DFT results

gaseous YH(tBu)2⁻, doublet, rearranged, anion of: bis(tert-butyl)hydridoyttrium by ωB97X-D3(BJ) => smallest Y–H separation 2.065 Å, smallest Y–C separation 2.364 Å